[r²SCAN+rVV10] CaNiZn4 (P-6m2): E_f = -0.3 eV/atom
[DFT (LDA)] Y3PdHg2 (P-3m1): E_f = -0.7 eV/atom
[MACE-MPA-0 (machine-learned potential)] Ge4C (R3m): E_f = 0.4 eV/atom
[DFT (LDA)] TaRu5Al4 (P4/mmm) (remark: doubtful: it includes the strain energy of another functional's geometry): E_f = -0.6 eV/atom
[DFT (LDA)] Mg3ZnO4 (Cmmm): E_f = -2.8 eV/atom
[PET-OMAD-S (machine-learned potential)] Hf2TaC2N (I4mm): E_f = -1.2 eV/atom
[hybrid DFT (HSE06)] Zn2GaNO2 (Cmc21): E_f = -1.2 eV/atom
[RPA@r²SCAN] VZn2Al (P4/mmm): E_f = -0.2 eV/atom
[DFT (r2SCAN)] Hf3TeSe2H3I3 (Cm) (remark: doubtful: it includes the strain energy of another functional's geometry): E_f = -1.0 eV/atom
[SevenNet-0 (machine-learned potential)] Hf6N2O (P-31m): E_f = -1.5 eV/atom
[DFT (LDA)] BaAu2GeSe4 (I222) (remark: doubtful: it includes the strain energy of another functional's geometry): E_f = -0.6 eV/atom
[DFT-PBEsol] HfPdNiGa (F-43m): E_f = -0.6 eV/atom
[PET-OMAD-S+D3(BJ) (machine-learned potential)] Li2ZnI4 (Cmmm): E_f = -1.2 eV/atom
[optB88-vdW] Y2GaTe (R-3m): E_f = -1.0 eV/atom
[MACE-MPA-0 (machine-learned potential)] AgPbBi (C2/m): E_f = 0.1 eV/atom
[hybrid DFT (HSE06)] Al3Bi2SbO6 (C2/m): E_f = -1.9 eV/atom
[SOGGA] TaIrAl (I4mm): E_f = -0.6 eV/atom
[PET-OMat-S (machine-learned potential)] LiMg2NS (P4/mmm): E_f = -1.0 eV/atom
[DFT-PBEsol] TaNiCu4 (F-43m): E_f = 0.0 eV/atom
[DFT (r2SCAN)] Pb3MgPtTe5 (R3m): E_f = -0.4 eV/atom
[DFT (LDA)] CsGeSb (P3m1): E_f = -0.3 eV/atom
[hybrid DFT (HSE06)] TaNb5N10 (Cm): E_f = -1.0 eV/atom
[PET-OMat-S (machine-learned potential)] Ta4Ge3Sn (Pm): E_f = 0.2 eV/atom
[DFT (LDA)] Ni2Cu2Sn (I4mm): E_f = 0.0 eV/atom
[SCAN+rVV10] AgGaGeSe4 (I-4): E_f = -0.4 eV/atom
[r²SCAN+D3(BJ)] CsKOsO4 (I-4): E_f = -1.5 eV/atom
[PET-OMat-S (machine-learned potential)] MgZn2Be3As3H3 (R3): E_f = 0.0 eV/atom
[PET-OMAD-S (machine-learned potential)] CsBeCl3 (Cmc21): E_f = -1.8 eV/atom
[DFT (LDA)] NiCu3In2 (P-3m1): E_f = 0.0 eV/atom
[DFT (LDA)] KAlSe2 (I-42d): E_f = -1.1 eV/atom
[PET-OMat-S (machine-learned potential)] CsNaCdSe2 (I-4m2): E_f = -1.0 eV/atom
[PBEsol+D3(BJ)+SOC] Hg3Sb2Br2 (P-1) (remark: doubtful: it includes the strain energy of another functional's geometry): E_f = -0.2 eV/atom